Calculated properties

Cl1 O3 Sm1 Ti1 (space group C2/m, monoclinic) was studied in r2SCAN, where its dimensionless Fröhlich coupling strength for electrons equals 10.1 and its ⟨ħω_LO⟩ equals 57 meV.